Simulation summary

Q: What does DFT-r2SCAN give for SrZrRhAl (F-43m)?
A: The reciprocal of the direction-averaged inverse hole effective mass is 0.298 mₑ.

Q: What does r2SCAN+D4 give for tetragonal Al2SSe2 (I41md, #109)?
A: The reciprocal of the direction-averaged inverse hole effective mass is 0.557 mₑ.

Q: What does DFT-r2SCAN give for rhombohedral SrLa2ZrO6 (R-3, #148)?
A: The reciprocal of the direction-averaged inverse hole effective mass is 1.745 mₑ.

Task: estimate the DFT-r2SCAN result for orthorhombic RbNaTiO3 (Cmcm, #63) (remark: doubtful).
Answer: reciprocal of the direction-averaged inverse hole effective mass 2.331 mₑ

Task: estimate the TASK result for hexagonal SiGe5 (P63mc, #186).
Answer: reciprocal of the direction-averaged inverse hole effective mass 0.111 mₑ

Task: estimate the DFT-PBEsol result for K2CdPbO4 (I-42m) (remark: doubtful).
Answer: reciprocal of the direction-averaged inverse hole effective mass 2.942 mₑ

Task: estimate the DFT-PBEsol result for MgGeAs2O8 (C2/m) (remark: doubtful).
Answer: reciprocal of the direction-averaged inverse hole effective mass 1.963 mₑ

Task: estimate the DFT-PBEsol result for rhombohedral HgHfI6 (R-3, #148).
Answer: reciprocal of the direction-averaged inverse hole effective mass 0.641 mₑ, isotropic shear modulus μ (Hill approximation) 6.57 GPa, Young's modulus E in the Hill approximation 17.77 GPa, elastic constant C11 29.73 GPa and elastic constant C12 14.01 GPa

Task: estimate the DFT-r2SCAN result for orthorhombic Cs2Sn2Br3Cl2I (Amm2, #38).
Answer: reciprocal of the direction-averaged inverse hole effective mass 0.112 mₑ

Q: What does PBEsol+D3(BJ) give for tetragonal KGaGeSe4 (I-4, #82)?
A: The reciprocal of the direction-averaged inverse hole effective mass is 1.937 mₑ.

Task: estimate the TM result for SrHfAs2O8 (P-3m1).
Answer: reciprocal of the direction-averaged inverse hole effective mass 2.459 mₑ

Q: What does TASK give for orthorhombic InAl4As3Bi2 (Imm2, #44)?
A: The reciprocal of the direction-averaged inverse hole effective mass is 0.196 mₑ.